crystal, case, method, remark, local s spin magnetization inside the PAW sphere [electrons], p component of the local spin magnetization in the PAW sphere [electrons], d spin density integrated over the atom's PAW sphere [electrons]
a-InGaZnO₄ obtained at a quenching rate of 270 K ps⁻¹, "Ga atom (neighbours O at 1.84, 1.85, 1.99 and 2.10 Å; nearest metal In at 2.98 Å; 2.04 Å from the defect) with the most spin in its sphere at an O vacancy (charge +1; the missing O was bonded to 2 In and 1 Ga; nearest metals Ga at 2.0 Å, In at 2.3 Å, In at 2.6 Å, Zn at 2.8 Å and In at 3.1 Å)", DFT (r2SCAN), a learned potential made the glass; this form is never the stable one in HSE06, 0.047, 0.042, 0.005